First-principles data

At the PET-OMat-S (machine-learned potential) level, tetragonal AgSbSe$_{2}$ (P4/mmm) (+1.5% strain along the [110] axis, no transverse cell relaxation) shows a strain energy E$_{s}$ of 1.619 meV per atom and an axial stress under uniaxial loading (tensile positive) of 1.413 GPa.
At the r2SCAN level, Ca3Hf3Cd2C2 (P-4m2) (-3% biaxial strain in the (001) plane) (remark: doubtful) shows a strain energy E$_{s}$ of 19.55 meV per atom.
At the PBEsol level, rhombohedral Li$_{4}$PCl (R$\bar{3}$m) (-4.5% isotropic strain within the (0001) plane) shows a strain energy E$_{s}$ of 20.74 meV per atom and a direction-averaged in-plane stress σ$_{ip}$ (positive for tension) of -4.267 GPa.
According to LDA, orthorhombic TiSi$_{2}$O$_{6}$ (C222) (+1.2% isotropic strain within the (100) plane) has a strain energy E$_{s}$ of 2.068 meV per atom and a direction-averaged in-plane stress σ$_{ip}$ (positive for tension) of 1.940 GPa.
According to PBE, monoclinic GaAlO$_{3}$ (P2$_{1}$) (+1.5% [100] uniaxial strain) has a strain energy E$_{s}$ of 0.866 meV per atom and an axial stress under uniaxial loading (tensile positive) of 1.279 GPa.
At the MACE-MPA-0+D3(BJ) (machine-learned potential) level, AgO4I (I-42m) (-0.5% biaxial strain in the (001) plane) (remark: doubtful: it relaxed to a cell whose proportions differ from the given one's by over 8%) shows a strain energy E$_{s}$ of 0.051 meV per atom and a direction-averaged in-plane stress σ$_{ip}$ (positive for tension) of -0.063 GPa.
According to PET-OMAD-S+D3(BJ) (machine-learned potential), monoclinic ordered In$_{0.5}$Ga$_{1.5}$O$_{3}$ (Cm) (+1.5% isotropic strain within the (001) plane) has a strain energy E$_{s}$ of 4.397 meV per atom and a direction-averaged in-plane stress σ$_{ip}$ (positive for tension) of 4.083 GPa.
At the MACE-MPA-0 (machine-learned potential) level, orthorhombic ordered Si$_{0.25}$Ge$_{0.75}$O$_{2}$ (Immm) (-1.5% isotropic strain within the (001) plane) shows a strain energy E$_{s}$ of 8.821 meV per atom and a direction-averaged in-plane stress σ$_{ip}$ (positive for tension) of -10.49 GPa.
According to PBEsol, BaPbO3 (Imma) (+0.8% biaxial strain in the (001) plane) has a strain energy E$_{s}$ of 1.120 meV per atom and a direction-averaged in-plane stress σ$_{ip}$ (positive for tension) of 1.380 GPa.
According to RPBE, CaSO4 (F-43m) (+1% uniaxial strain along [111]) has a strain energy E$_{s}$ of 0.277 meV per atom and an axial stress under uniaxial loading (tensile positive) of 0.266 GPa.
At the SevenNet-l3i5 (machine-learned potential) level, Fe4Co3Ni (Pmm2) (+2% biaxial strain in the (010) plane) shows a strain energy E$_{s}$ of 10.23 meV per atom and a direction-averaged in-plane stress σ$_{ip}$ (positive for tension) of 7.500 GPa.
According to PET-OMat-S (machine-learned potential), trigonal ordered W$_{0.5}$Mo$_{0.5}$N (P$\bar{3}$m1) (+3% strain along the [0001] axis, no transverse cell relaxation) has a strain energy E$_{s}$ of 20.44 meV per atom and an axial stress under uniaxial loading (tensile positive) of 20.61 GPa.
At the PBE+D3(BJ) level, tetragonal Be$_{3}$MgO$_{4}$ (I$\bar{4}$2m) ((100) biaxial strain, ε$_{∥}$ = -1.5%, ε$_{⊥}$ = 0) shows a strain energy E$_{s}$ of 4.759 meV per atom and a direction-averaged in-plane stress σ$_{ip}$ (positive for tension) of -6.583 GPa.
According to SevenNet-l3i5 (machine-learned potential), tetragonal ordered Sn$_{0.5}$Ge$_{0.5}$Se$_{0.5}$Te$_{0.5}$ (P4mm) (+1.5% [100] uniaxial strain) has a strain energy E$_{s}$ of 0.378 meV per atom and an axial stress under uniaxial loading (tensile positive) of 0.266 GPa.
At the revPBE level, Pb3SnS2Se2 (Pmmm) (-2% uniaxial strain along [100]) shows a strain energy E$_{s}$ of 2.105 meV per atom and an axial stress under uniaxial loading (tensile positive) of -1.158 GPa.
At the PET-MAD-S 1.6 (machine-learned potential) level, rhombohedral CdSnP$_{2}$ (R3m) (-2.4% [1$\bar{1}$00] uniaxial strain) shows a strain energy E$_{s}$ of 2.839 meV per atom and an axial stress under uniaxial loading (tensile positive) of -1.435 GPa.